Computed values

At the PET-MAD-S 1.6+D3(BJ) (machine-learned potential) level, Fr2TlInCl6 (Fm-3m) shows a cell volume per atom of 33.2 Å³/atom.